Computed values

1. BaWS4 (100) [No. 82]: r2SCAN+rVV10 ionisation potential from a semi-local functional 6.39 eV, electron affinity at the semilocal level 4.48 eV
2. BiCl3 [No. 70]: r2SCAN+rVV10 theoretical density 4.14 g/cm^3, E_coh 2.82 eV atom⁻¹ [experiment: BiCl3 (Pna21): density 4.75 g/cm³ (given as specific gravity); BiCl3 (phase not stated): cohesive energy 2.47 eV per atom (heats of formation)]
3. ordered K0.5Li0.5SbO3 [No. 146]: HSE06+D3 calculated band gap 2.63 eV
4. NaN3 [No. 64]: r2SCAN+rVV10 theoretical density 1.92 g/cm^3, decomposition energy ΔEd (compound minus competing phases) 76 meV per atom, E_coh 3.98 eV atom⁻¹ [experiment: NaN3 (hexagonal, R-3m): density 1.846 g/cm³ (293 K)]
5. CdPbSb2As4P8 [No. 62]: r2SCAN net magnetic moment μ 0.00 μB/atom
6. Ni2TlP2 [No. 139]: r2SCAN theoretical density 6.98 g/cm^3, decomposition energy ΔEd (compound minus competing phases) 109 meV per atom, E_coh 3.91 eV atom⁻¹, D(EF) 0.44 per eV per atom
7. Hg2GeO4 [No. 15]: r2SCAN calculated band gap 1.76 eV
8. SiO2 in the CHA framework with CH2 at 2 bridging sites: r2SCAN-D4 bulk modulus B 45.2 GPa, Eb(H2O) 35.9 kJ mol⁻¹